DFT results

We ran r²SCAN+rVV10+SOC on the YGeBi(001) surface (Cmcm, orthorhombic) (12.4 Å film) (remark: doubtful: it includes the strain energy of another functional's geometry) and found that its specific surface energy is 0.77 J/m^2. When the α-Rb₂Te(001) surface (10.9 Å film) is calculated with r²SCAN+SOC (remark: doubtful: it includes the strain energy of another functional's geometry), the specific surface energy is 0.21 J/m^2. We ran r2SCAN on the MnFe₃Co₃(112̄0) surface (R3m, rhombohedral) (6.1 Å film) (remark: doubtful) and found that its specific surface energy is 2.21 J/m^2. When the β1-Ni₃Si(311) surface (6.3 Å film) is calculated with r²SCAN+rVV10, the specific surface energy is 2.82 J/m^2. We ran HSE06 on the (100) surface of Sc4RuCo (I422) (6.3 Å film) (remark: doubtful: it includes the strain energy of another functional's geometry) and found that its specific surface energy is 1.14 J/m^2. We ran HSEsol on the Ga₂AlB₂As₅(112̄0) surface (R3m, rhombohedral) (3.7 Å film) (remark: doubtful: it includes the strain energy of another functional's geometry) and found that its specific surface energy is 0.52 J/m^2. We ran PBEsol on the Rb₂CaBr₄(110) surface (C2/m, monoclinic) (8.2 Å film) and found that its specific surface energy is 0.18 J/m^2. When the (010) surface of Y2Rh2In (Immm) (11.6 Å film) is calculated with PBEsol, the specific surface energy is 1.59 J/m^2. We ran MACE-MPA-0 (machine-learned potential) on the ZrNbNO₃(100) surface (P2₁, monoclinic) (14.9 Å film) and found that its specific surface energy is 1.20 J/m^2. When the Sc₃AsS₂(101̄0) surface (P3̄m1, trigonal) (12.9 Å film) is calculated with optB86b-vdW (remark: doubtful: it includes the strain energy of another functional's geometry), the specific surface energy is 1.46 J/m^2. We ran PET-OMat-S (machine-learned potential) on the Rh₄CoNi₅(100) surface (C2/m, monoclinic) (12.8 Å film) and found that its specific surface energy is 2.21 J/m^2. We ran HSE06 on the (110) surface of Co3Cu2Al8 (Cmmm) (13.1 Å film) (remark: doubtful: it includes the strain energy of another functional's geometry) and found that its specific surface energy is 1.51 J/m^2. We ran HSE03 on the hexagonal Ni₃Sn(101̄0) surface (13.6 Å film) (remark: doubtful: it includes the strain energy of another functional's geometry) and found that its specific surface energy is 1.50 J/m^2. We ran HSE06 on the MgCd₂STe₂(112̄0) surface (P3m1, trigonal) (11.0 Å film) and found that its specific surface energy is 0.25 J/m^2. When the (110) surface of Sr3CaS4 (P4/mmm) (14.7 Å film) is calculated with r²SCAN+D3(BJ)-ATM, the specific surface energy is 0.55 J/m^2. When the IrNi₄(100) surface (I4/m, tetragonal) (8.4 Å film) is calculated with PBEsol, the specific surface energy is 2.95 J/m^2. When the ZrRhPdAl(100) surface (I4̄m2, tetragonal) (4.1 Å film) is calculated with SCAN+rVV10 (remark: doubtful: it includes the strain energy of another functional's geometry), the specific surface energy is 1.91 J/m^2. We ran LDA on the (110) surface of Ti4Rh5Al (P4/mmm) (8.2 Å film) (remark: doubtful: it includes the strain energy of another functional's geometry) and found that its specific surface energy is 2.42 J/m^2. When the MgY₂Ag(110) surface (P4/mmm, tetragonal) (10.4 Å film) is calculated with PET-OMat-S (machine-learned potential), the specific surface energy is 0.87 J/m^2. When the LaCuNiGe₂(100) surface (P4/nmm, tetragonal) (6.3 Å film) is calculated with PBEsol, the specific surface energy is 1.46 J/m^2. We ran PBEsol on the Pt₅Ni₄Cu(110) surface (P4/mmm, tetragonal) (3.8 Å film) and found that its specific surface energy is 2.41 J/m^2. When the Co₂CuAl₃(101) surface (P4/mmm, tetragonal) (13.4 Å film) is calculated with PBEsol, the specific surface energy is 2.59 J/m^2. We ran SOGGA on the Ca₃Zn₂Si₄(010) surface (C2/m, monoclinic) (6.1 Å film) (remark: doubtful: it includes the strain energy of another functional's geometry) and found that its specific surface energy is 1.19 J/m^2. When the (010) surface of ScCoP (Pnma) (9.3 Å film) is calculated with MACE-MPA-0 (machine-learned potential), the specific surface energy is 2.09 J/m^2. We ran PBEsol on the Ta₂NbRu₂Cu(110) surface (P4mm, tetragonal) (4.3 Å film) and found that its specific surface energy is 2.36 J/m^2. Experiment gives CdO (Fm-3m) a mean surface energy of 0.5 J/m² (rough surface enthalpy from heat of dissolution of powder, heat of solution calorimetry). When the CdO(0001) surface (P6₃/mmc, hexagonal) (9.5 Å film) is calculated with r2SCAN, the specific surface energy is 0.64 J/m^2. We ran r²SCAN+D3(BJ) on the AgGaS₂(100) surface (Pmn2₁, orthorhombic) (7.8 Å film) (remark: doubtful: it includes the strain energy of another functional's geometry) and found that its specific surface energy is 0.39 J/m^2. We ran r²SCAN+SOC on the TiGaAl(001) surface (I4₁/amd, tetragonal) (12.0 Å film) and found that its specific surface energy is 1.75 J/m^2. When the (11-20) surface of MgCd3STe3 (R3m) (4.5 Å film) is calculated with PET-OMat-S (machine-learned potential), the specific surface energy is 0.18 J/m^2. When the Ta₂PtPd₄(100) surface (C2/m, monoclinic) (8.9 Å film) is calculated with HSEsol+SOC (remark: doubtful: it includes the strain energy of another functional's geometry), the specific surface energy is 2.45 J/m^2. We ran LDA on the Y₂CoAl₄Ge₂(001) surface (I4/mmm, tetragonal) (9.7 Å film) (remark: doubtful: it includes the strain energy of another functional's geometry) and found that its specific surface energy is 1.13 J/m^2. When the Pd₅Au₂Zn₂(010) surface (C2/m, monoclinic) (7.9 Å film) is calculated with r²SCAN+SOC (remark: doubtful: it includes the strain energy of another functional's geometry), the specific surface energy is 1.48 J/m^2.